First-principles data

DD-RSH-CAM gives a substitutional Al impurity at the Zn site in zincblende zinc monosulfide (space group F-43m) (remark: this method missed its lab check) a most positive stable charge state of 1 e and a lowest value of q among the stable charge states of 0.00 e.